Calculated properties

diffusion of P along the Ru(0001)–TiN(111) coincidence boundary, TiN being Ti-terminated, matched at 16:13 surface cells, rotated by 13.9°, TiN strained by 0.3% and 0.3% by GGA-PBEsol (remark: the same calculation in r2SCAN missed its lab check; an idealized interface) → Em of the P–vacancy complex on Ru sites, ∥ [2-1-10] 2.37 eV, Em of the P–vacancy complex on Ru sites, ∥ [01-10] 2.37 eV, energy barrier for P interstitial or interstitialcy migration along [2-1-10] 1.53 eV, energy barrier for P interstitial or interstitialcy migration along [01-10] 1.53 eV